{"compound": "the gas-phase addition Mo((CH3)3CN)2(N(CH3)2)2 + CH3OH → Mo((CH3)3CNH)((CH3)3CN)(N(CH3)2)2(CH3O)", "method": "r2SCAN-D4//ωB97X-D3(BJ)", "remark": "not checked against measurements", "singlet TS enthalpy relative to isolated reactants (T = 298 K) [kJ mol⁻¹]": 28.8}
{"compound": "amorphous Ga-Zn mixed oxide with a molar Ga-to-Zn ratio of 2:1", "system": "Zn atom (bonded to 4 O; 3.39 Å from the defect) at an O vacancy holding one H (charge +1; as H on metal; the missing O was bonded to 2 Ga and 1 Zn; nearest metals Ga at 1.6 Å, Zn at 1.9 Å, Ga at 2.1 Å, Zn at 3.4 Å and Zn at 3.7 Å)", "method": "r²SCAN", "remark": "such values missed their lab check; a learned potential made the glass", "C_Q(⁶⁷Zn) [MHz]": 38.6, "EFG asymmetry parameter η": 0.38}
{"compound": "Ag", "space_group": "Fm-3m, cubic", "system": "Ag-site Cr impurity at the edge dislocation (b = 1/2⟨110⟩), 1/2⟨110⟩(111) slip system, dislocation line along ⟨112⟩, one defect every 9.9 Å along the dislocation", "method": "PBEsol", "distance between Cr and its closest neighboring atom at the core [Å]": 2.77, "net charge of Cr at the dislocation core from Löwdin population analysis [e]": 0.23, "m_Hirshfeld(Cr) at the dislocation core [μB]": 3.68, "distance of the lowest-energy site from the dislocation core centre [Å]": 6.4, "excess Voronoi volume of its most stable site in the clean dislocation core [%]": -2.1}
{"compound": "Ti diffusion along the fcc Ir Σ3[1-10](111) STGB", "method": "RPBE", "remark": "the same calculation in r2SCAN missed its lab check", "Q = E_f + E_m along [1-10] (E_f = 0 if no defect must form) [eV]": 3.50, "Q = E_f + E_m along [11-2] (E_f = 0 if no defect must form) [eV]": 3.50, "activation energy in the easiest direction minus the bulk value [eV]": -0.65, "difference between grain-boundary and bulk activation energies plus segregation energy (lowest-barrier direction) [eV]": -0.77}
{"compound": "hydroxylated α-Al2O3(0001) (15.3 bridging OH/nm²)", "system": "band of the O-H stretch of hydrogen-bonded OH bonded to two Al (the higher in wavenumber of 2 such; one mode per cell) at the reacting site before the step O-SiMe3* + ZnEt2 → O-ZnEt* + SiMe3Et (earlier: SiMe3(NMe2) binds at O-H and loses NMe2 as HNMe2), in-plane cell area of 1.4 nm²", "method": "r2SCAN+rVV10", "remark": "such values missed their lab check in r2SCAN+rVV10; rough for a hydrogen-bonded group", "anharmonic wavenumber ν̃_anh (Morse approximation) [cm-1]": 3665}
{"compound": "amorphous In2O3", "system": "O atom (bonded to 4 In; 3.92 Å from the defect) at an O vacancy with one H 2.8 Å away (charge -1; as H on metal; the missing O was bonded to 4 In; the metals nearest to the vacant site are In at 1.8 Å, In at 2.1 Å, In at 2.1 Å, In at 2.6 Å and In at 3.7 Å)", "method": "r²SCAN", "remark": "such values missed their lab check; a learned potential made the glass; it may ionize in a larger cell; metals trap two of the electrons, and in HSE06 such forms are almost never as stable as charge +1", "¹⁷O quadrupolar coupling constant C_Q [MHz]": 0.84, "EFG asymmetry parameter η": 0.65}
{"compound": "corundum-type Ga2O3", "system": "Fe_Ga, q = +2, S = 3/2, n_def = 1×10²⁰ cm⁻³, without phonon–carrier scattering, orientational average", "method": "r2SCAN + T-matrix and Boltzmann transport", "remark": "this method missed its lab check on dopants that give free carriers; the defect's scattering is probably a little low; leaves out scattering by the defect's spin or reorientation", "κ_lat at 300 K with the defect modeled as a pure force-constant perturbation [W m⁻¹ K⁻¹]": 14.8}
{"compound": "an O vacancy with added S near the interface of amorphous Al2O3 on amorphous InGaZnO4", "system": "0.4 Å into the amorphous Al2O3 from interface 2", "method": "HISS", "remark": "one site in one model; includes a wider rearrangement of the stack; a lower state of another sort isn't counted; an unsure charge correction; a lower structure may be missing; the defect moves or rebonds away from this site; its depth differs with its charge; not checked against measurements", "binding energy of S relative to a free S atom (positive if bound), charge state +2 before and after binding [eV]": 2.78, "energy released on binding a free S atom, with the Fermi level at the valence-band maximum of amorphous InGaZnO4 [eV]": 11.04, "binding energy of S relative to a free S atom (positive if bound), Fermi level at midgap of amorphous InGaZnO4 [eV]": 3.94}
{"compound": "amorphous In-Ga-Zn oxide (In:Ga:Zn = 1:2:1)", "system": "Ga atom (bonded to 5 O; 3.61 Å from the defect) at an O vacancy (charge 0; the missing O was bonded to 1 In and 3 Ga; nearest metals Ga at 1.4 Å, In at 2.0 Å, Ga at 2.3 Å, Ga at 2.6 Å and Ga at 3.5 Å)", "method": "LAK on r2SCAN geometries", "remark": "such values missed their lab check; a learned potential made the glass", "⁷¹Ga C_Q [MHz]": 6.9}
{"compound": "4H-SiC", "system": "Sc_Si-P_Si complex, 4H polytype, charge 0, on the Si site with 4 C at 1.88 to 1.89 Å, atom: C with 1 P at 1.75 Å, 2 Si at 1.86 to 1.87 Å and 1 Sc at 2.14 Å, 1.7 Å from the defect", "method": "r2SCAN ΔSCF", "remark": "such values missed their lab check", "ΔE_B(C 1s) relative to the same site in the perfect lattice [eV]": -0.24, "C 1s core-level binding energy shift relative to the average over C sites in the perfect crystal [eV]": -0.27, "C 1s BE shift due to initial-state effects, relative to the same lattice site in the pristine bulk [eV]": -0.20, "ΔE_B(C 1s) due to final-state effects (vs. the same site in the pristine host) [eV]": -0.04}
{"compound": "iridium silicide (IrSi)", "space_group": "Pnma, orthorhombic", "system": "V_Ir–Br complex", "method": "r2SCAN+rVV10 on rescaled r2SCAN geometries", "remark": "not checked against measurements; the lowest interstitial has a host atom off its site, which may take a high barrier to reach; the small cell strains the interstitial, raising its energy", "common logarithm of the vacancy content per matrix atom that puts half of the Br in Br–vacancy complexes at 100 °C": -47.0, "common logarithm of the vacancy content per matrix atom that puts half of the Br in Br–vacancy complexes at 400 °C": -25.8, "common logarithm of the vacancy content per matrix atom that puts half of the Br in Br–vacancy complexes at 800 °C": -16.0}
{"compound": "GaSe-type Ga2SeTe bilayer (upper layer Se-Ga-Ga-Te, lower layer Te-Ga-Ga-Se, from the bottom) sliding from AbbA BccB to AbbA CaaC stacking", "system": "stacking written from the bottom layer up, anion sites capitalized", "method": "optB86b-vdW", "remark": "not checked against measurements; sensitive to the choice of valence shells", "layer-layer binding energy [meV/Å^2]": 18.44, "sliding energy barrier [meV per unit cell]": 18.89, "interlayer sliding barrier per unit area [meV/Å^2]": 1.408, "τ_max for interlayer sliding [MPa]": 315}